Formula, Space group, Theory, Remark, net magnetic moment μ [μB per atom]
W7Bi8Se6S20, "P3, No. 143", r2SCAN+rVV10, -, 0.00
V4AlMg4LiO10, "C2/m, No. 12", r2SCAN+U, -, 0.00
SnAl2ZnN4, "I-4, No. 82", r²SCAN, -, 0.00
BiPt2Y3Pr2, "I-42m, No. 121", r²SCAN, 4f moments left out, 0.00
ThBaP2, "R-3m, No. 166", HSE, -, 0.00
Cu2O, "Ima2, No. 46", r2SCAN+U+rVV10, -, 0.00
Ta26SmBC26, "P-3m1, No. 164", r²SCAN, 4f moments left out, 0.00
Ta3Lu6C8, "P-31m, No. 162", r²SCAN, the magnetic order is undecided, 0.05
YBi3O6, P2/c, r2SCAN+U, -, 0.00
ScSe2, "P-3m1, No. 164", r2SCAN+rVV10, -, 0.00
Ca7Ag24LiF48, "P1, No. 1", r²SCAN, the magnetic order is undecided, 0.09
ZrPo2, "P-3m1, No. 164", r2SCAN+D4, -, 0.00